| Compound | Space group | Theory | Remark | Result |
|---|---|---|---|---|
| LaFe2Ga2B | #123 | DFT-r2SCAN | With all its spins parallel, the crystal lies 37 meV per spin above this order in r2SCAN, which is far more than in the model. So its spins don't follow the model, and none of these values can be relied on | average spin moment per Fe atom including induced moments 2.09 μB |
| CsCrP2OS6 | #5 | r2SCAN+rVV10 | - | average spin moment per Cr atom including induced moments 3 μB |
| manganese metavanadate | #162 | r2SCAN+U | Some of its fitted couplings may be false, so none of these values can be relied on | average spin moment per Mn atom including induced moments 5 μB |
| BaCa2MnSe4 | #63 | DFT-r2SCAN | - | average spin moment per Mn atom including induced moments 4.92 μB |
| YMgFe | #12 | DFT-r2SCAN | - | average spin moment per Fe atom including induced moments 1.95 μB |
| CaMnMo2O8 | #119 | r2SCAN+U | - | average spin moment per Mn atom including induced moments 5 μB |
| C14H10Cl4Fe2N8 | #14 | r2SCAN+rVV10 | - | average spin moment per Fe atom including induced moments 4 μB |
| ZnMnS2 | P3m1 | DFT-r2SCAN | - | average spin moment per Mn atom including induced moments 4.85 μB |
| VMoCr2 | #216 | DFT-r2SCAN | - | average spin moment per V atom including induced moments 0.95 μB |
| Sr2ScSnO6 | #225 | DFT-r2SCAN | - | average spin moment per O atom including induced moments 0.17 μB |
| La5GdN6 | P1 | DFT-r2SCAN | - | average spin moment per Gd atom including induced moments 7 μB |
| Ra2MnNbO6 | #139 | r2SCAN+U | - | average spin moment per Mn atom including induced moments 4 μB |
| LiFeV(PO4)2(OH)2 | #1 | r2SCAN+U | - | average spin moment per Fe atom including induced moments 5 μB; average spin moment per V atom including induced moments 1 μB |
| Zn3Mn2O7 | #36 | r2SCAN+U | - | average spin moment per Mn atom including induced moments 3 μB |
| gamagarite (Ba2FeV2O8(OH)) | - | r2SCAN+U | - | average spin moment per Fe atom including induced moments 5 μB |
| Ba2MnSe3 | Cmcm | DFT-r2SCAN | - | average spin moment per Mn atom including induced moments 4.93 μB |
| Fr3VOF5 | #107 | r2SCAN+U | - | average spin moment per V atom including induced moments 1 μB |
| GaVMo3S8 | #160 | DFT-r2SCAN | - | average spin moment per V atom including induced moments 2 μB |
| Ba3Y2ReO9 | P-3m1 | DFT-r2SCAN | - | average spin moment per Re atom including induced moments 0.99 μB |
| potassium hexafluoroplatinate(V) | #148 | DFT-r2SCAN | - | average spin moment per Pt atom including induced moments 0.99 μB |
| Sn2WF8 | C2/m | r2SCAN+U+rVV10 | - | average spin moment per W atom including induced moments 2 μB |
| YVF6 | Fm-3m | r2SCAN+U | - | average spin moment per V atom including induced moments 2 μB |
| patronite VS4 | C2/c | DFT-r2SCAN | - | average spin moment per V atom including induced moments 0.61 μB |
| CsFeInF6 | #5 | r2SCAN+U | - | average spin moment per Fe atom including induced moments 4 μB |